L12 InLa3 in Pm-3m, no. 221 by PBEsol => bulk modulus 44 GPa
Sc2AlGaO6 in R3 by GW (G₀W₀@PBE) => theoretical minimum direct band gap 6.296 eV
Co9Fe in P-6m2, no. 187, at 6 GPa by WC => theoretical energy band gap 0.0 eV
PbH2 in P41212, no. 92 by PET-MAD-S 1.6 (machine-learned potential) => volume 17 Å3/atom
GaSc4YN6 in P4mm, no. 99, under uniaxial strain of +2% in the [001] direction by PBEsol => mean lateral strain ε_lat -0.480 %
NiCo3Ru3 in R3m, no. 160, under uniaxial strain of -1.5% in the [0001] direction by PBEsol => a 2.591 Å, cell parameter along the c axis 42.41 Å, density ρ 10.88 g/cm^3, mean NN distance 2.470 Å, shortest Co nearest-neighbour distance 2.403 Å, longest Co–neighbour distance in the first coordination sphere 2.591 Å
Al2GaInP4 in R3m, no. 160, under uniaxial strain of +0.75% in the [0001] direction by PBEsol => a 3.925 Å, cell parameter along the c axis 77.79 Å, density ρ 3.478 g/cm^3, mean NN distance 2.386 Å, shortest Al nearest-neighbour distance 2.361 Å, longest Al–neighbour distance in the first coordination sphere 2.392 Å
Cu2MgSe2 in P-4m2, no. 115 by PBE => heat of formation -0.5 eV atom⁻¹
ZrSiO4 in Pmma, no. 51 by r2SCAN => theoretical energy band gap 4.6 eV [measured: ZrSiO4 (body-centred tetragonal, I41/amd): band gap = 6.5 eV (approximate experimental value)]
BiNaTeSe in P3m1, no. 156, P3m1-type order, 33% pairs of dissimilar atoms by PBE+D3 => volume 38 Å3/atom
VS2, nanosheet, +3% in-plane uniaxial strain perpendicular to the shortest lattice vector, other dimensions fixed by LDA => vacuum work function 6.2 eV
Ti2SiO6 in C2, no. 5, under uniaxial strain of -3% in the [001] direction by HSE06 => theoretical minimum direct band gap 5.470 eV
4H-CdBr2 by PBE+D3(BJ) => a 3.997 Å, cell parameter along the c axis 12.56 Å, density ρ 5.204 g/cm^3, mean NN distance 2.794 Å [measured: a = 3.985, c = 12.561 Å (Cd(OH)Cl type (C27)); CdBr2 (hexagonal): density = 5.19 g/cm³ (298 K)]
LiCo2O4 in Imma by PET-OMat-S (machine-learned potential) (remark: not the ground state) => bulk modulus 121 GPa
MgSnO2 in P4mm by vdW-DF-cx => heat of formation -1.9 eV atom⁻¹
WO3 in P4/nmm by PW91 => theoretical energy band gap 0.6 eV [measured: WO3 (phase not stated): band gap = 2.8 eV (indirect, approximate)]